rock-salt magnesium oxide, Sc$_\text{Mg}$–V$_\text{Mg}$ center, q = 0, S = 1/2, approximate Cs symmetry by r2SCAN on HSE06 geometries (remark: HSE06, which gave the structure, may spread the hole too far) -> combined contribution of all magnesium atoms to the net spin magnetisation -0.02 electrons, combined contribution of all oxygen atoms to the net spin magnetisation 1.02 electrons, combined contribution of all scandium atoms to the net spin magnetisation 0.00 electrons